At the r²SCAN on HSE06 geometries level, Ga substituting for Zr complexed with Ga substituting for Zr ($\mathrm{Ga_{Zr}}$–$\mathrm{Ga_{Zr}}$) in m-zirconium dioxide (charge -1, spin 1/2, about C1 symmetry, nucleus: Zr with 7 O at 2.03 to 2.29 Å, 2.2 Å from the atom with the most spin) (remark: this charge is never the stable one; the isotropic part is numerically unsure by about 3 MHz; the isotropic part lacks core polarization; in a test radical the isotropic part was over 25% off the all-electron value) shows an isotropic ⁹¹Zr hyperfine coupling a of 2.72 MHz.